- ZrTi3S8 in R-3m, at 6 GPa: optB88-vdW computed band gap 0.0 eV
- Ca1 Na1 P1 in P-62m: LDA electron effective mass m* 0.29 m_0
- Ca2 N1 Ni1 Pt1 in P4/mmm: r²SCAN computed band gap 0.0 eV
- As1 P1 Rb2 S4 in P1: rev-vdW-DF2 (remark: doubtful) hole eff. mass (directional harmonic avg.) 1.968 m_0
- Ti2TaNbC4 in P4mm: OFR2 DOS within ~0.2 eV of EF 0.267 states/eV per atom
- Hf1 N4 Nb1 Ti2 in I4/mmm: r²SCAN mean atomic volume 10 A^3/atom
- Se2 Sn1 Te2 Zn2 in P2, under 2 GPa: PET-MAD-S 1.6 (machine-learned potential) (remark: without LO-TO splitting) top zone-centre optical mode 223 cm⁻¹
- Au4 In7 Sn1 in P-43m: r²SCAN density 9.959 g/cm^3, average nearest-neighbour interatomic distance 2.846 angstrom, lattice constant a 6.582 angstrom, average distance from the Sn site to its 4 nearest neighbors 2.864 angstrom
- As1 In3 P2 in I-4m2: MACE-MPA-0 (machine-learned potential) bulk modulus B 64 GPa
- SrSi2 in P-3m1: TPSS DOS within ~0.2 eV of EF 0.193 states/eV per atom, average electron speed at the Fermi level 6.483 10⁵ m/s
- InAl4As2Sb3 in Cm, +2% uniaxial strain along [010]: CAM-B3LYP computed band gap 4.3 eV
- RhIr4Al5 in P4/mmm: LAK mean atomic volume 14 A^3/atom
- Ag1 Br6 Cs2 P1 in Fm-3m: PBEsol formation enthalpy -1.1 eV per atom
- Nb1 S3 Te1 W1 in P3m1: r²SCAN (remark: doubtful: it includes the strain energy of another functional's geometry) formation enthalpy -0.8 eV per atom
- Be1 Se1 in P4_2/mnm: PBEsol largest normal-mode wavenumber at the simulation cell's Brillouin-zone center 566.2 cm⁻¹
- BeS2 in Pa-3: r²SCAN mean atomic volume 14 A^3/atom
- Ag2 Sb1 Sn1 in Fm-3m: PBEsol DOS within ~0.2 eV of EF 0.329 states/eV per atom, average electron speed at the Fermi level 11.65 10⁵ m/s
- HfTa2Mo in P4/mmm, on the lattice of TiTa2Mo: HSE06 computed band gap 0.0 eV
- Bi1 K2 Te4 Y1 in P2/m: HSE06 computed direct band gap 2.238 eV
- Ca4 Cd1 Se6 Sr1 in C2/m, biaxially strained by -2.4% in the (010) plane: PBEsol energy relative to the unstrained structure 9.685 meV/atom, ⟨σ∥⟩ (tension positive) -2.607 GPa
- Ge1 Pb1 Si4 in P3m1: PET-OMAD-S (machine-learned potential) lowest q = 0 optical phonon frequency ν_opt (minus sign if imaginary) 20.24 cm⁻¹
- Ag2 Au1 Hf1 in I4/mmm: PBEsol DOS within ~0.2 eV of EF 0.523 states/eV per atom, average electron speed at the Fermi level 4.696 10⁵ m/s, shear modulus (VRH average) 44.48 GPa, Hill-averaged Young's modulus 121.3 GPa, elastic stiffness c11 186.7 GPa, elastic stiffness c12 142.9 GPa
- BaCaNi in P21/m, -2% uniaxial strain along [100]: r²SCAN lattice constant a 6.004 angstrom, b-axis lattice constant 4.226 angstrom, lattice parameter c 8.430 angstrom, density 3.725 g/cm^3, average nearest-neighbour interatomic distance 2.814 angstrom, min. Ni–1NN distance 2.446 angstrom
- Cl2 I1 Na1 in R-3m: AFQMC E_coh per atom 2.256 eV per atom
- F2 H1 Na3 in Immm, under uniaxial strain of -0.8% in the [001] direction: evGW0@r2SCAN computed band gap 8.8 eV
- Ca4 Cd1 S6 Sr1 in C2/m: HSE06 lowest q = 0 optical phonon frequency ν_opt (minus sign if imaginary) 59.87 cm⁻¹
- AlGaV2O8 in C2/m: r²SCAN lattice constant a 8.128 angstrom, b-axis lattice constant 5.535 angstrom, lattice parameter c 5.925 angstrom, density 4.069 g/cm^3, average nearest-neighbour interatomic distance 1.741 angstrom, lattice parameter β (conventional cell) 90.08 deg
- Ba2 I6 Sn1 in C2/m: MS2 (remark: doubtful: it includes the strain energy of another functional's geometry) formation enthalpy -1.5 eV per atom
- Au2 Hg1 Si1 Te4 in I-42m: optB88-vdW (remark: without LO-TO splitting) top zone-centre optical mode 313 cm⁻¹
- Cd1 Sb2 in P-3m1: PET-MAD-S 1.6 (machine-learned potential) (remark: without LO-TO splitting) top zone-centre optical mode 144 cm⁻¹
- HfZrB4 in Pmmm: mBEEF mean atomic volume 10 A^3/atom
- PbVO2H in P4/mmm: SevenNet-l3i5 (machine-learned potential) (remark: not the ground state; doubtful: it relaxed to a cell whose proportions differ from the given one's by over 8%) lowest q = 0 optical phonon frequency ν_opt (minus sign if imaginary) -318.4 cm⁻¹